First-principles data

SnPb3 intermetallic (P-4m2, #115) / RPA@r²SCAN / enthalpy of mixing ΔH_mix with respect to pure Fd-3m tin and Fd-3m lead: 26.37 meV/atom